{"compound": "BaFe2OS2", "space_group": "Pmmn", "method": "DFT (r2SCAN)", "average spin moment per Fe atom including induced moments [Bohr magnetons]": 4}
{"compound": "GdYO2Te", "space_group": "I4mm", "method": "DFT (r2SCAN)", "average spin moment per Gd atom including induced moments [Bohr magnetons]": 7}
{"compound": "Sr2La2MgMnO8", "space_group": "C2/m", "method": "DFT (r2SCAN)", "average spin moment per Mn atom including induced moments [Bohr magnetons]": 2.95}
{"compound": "CrVI6", "space_group": "#15", "method": "r2SCAN+U+rVV10", "average spin moment per Cr atom including induced moments [Bohr magnetons]": 3, "average spin moment per V atom including induced moments [Bohr magnetons]": 2}
{"compound": "ZnMnAl4Se8", "space_group": "P-4", "method": "r2SCAN+rVV10", "average spin moment per Mn atom including induced moments [Bohr magnetons]": 5}
{"compound": "Cr2CoIr5", "space_group": "#38", "method": "DFT (r2SCAN)", "average spin moment per Co atom including induced moments [Bohr magnetons]": 2.11}
{"compound": "Sr3CoN3", "space_group": "#176", "method": "DFT (r2SCAN)", "average spin moment per Co atom including induced moments [Bohr magnetons]": 3.84}
{"compound": "iron(III) selenite", "space_group": "#176", "method": "r2SCAN+U", "average spin moment per Fe atom including induced moments [Bohr magnetons]": 5}
{"compound": "ZnNiAl4O8", "space_group": "R3m", "method": "r2SCAN+U", "average spin moment per Ni atom including induced moments [Bohr magnetons]": 2}
{"compound": "ScFeNiSi2", "space_group": "#119", "method": "DFT (r2SCAN)", "average spin moment per Fe atom including induced moments [Bohr magnetons]": 1.45}
{"compound": "MnSbO4", "space_group": "#60", "method": "r2SCAN+U", "average spin moment per Mn atom including induced moments [Bohr magnetons]": 4}
{"compound": "RbLiMnTe2", "space_group": "#119", "method": "DFT (r2SCAN)", "average spin moment per Mn atom including induced moments [Bohr magnetons]": 4.85}